First-principles data

Formula	Space group	Functional	C44 [GPa]	Voigt-Reuss-Hill Poisson ratio ν_VRH	Estimated Vickers hardness (empirical correlation) [GPa]	Longitudinal sound velocity v_l (polycrystalline) [km s⁻¹]	Speed of sound (shear waves, polycrystal) [km s⁻¹]	Elastic Debye temperature θ_D [K]
tetragonal Ga₃In₂PAs₄	#119	PET-OMat-S (machine-learned potential)	41.68	0.258	4.882	4.443	2.539	285.4